Simulation summary

At the r²SCAN level, nickel at the indium position (NiIn) in ordered In₀.₂₅Al₀.₇₅P (space group P4̄3m, cubic) (ordered alloy) (remark: this charge state isn't settled) shows a Bader charge of the Ni atom (defect charge +1) of 0.39 e.
At the r2SCAN+rVV10 level, a top Ni atom (originally bonded to 5 F) carrying 1 NH3 on NiF₂(110) facet (cell area 1.20 nm²) shows a Bader charge of the Ni atom of 1.42 e, a total Bader charge of the ligands of 0.17 e, an outward displacement of the Ni atom of 0.11 Å, a length of the Ni atom's shortest bond to the surface of 2.01 Å and a number of the Ni atom's remaining bonds to the surface of 5.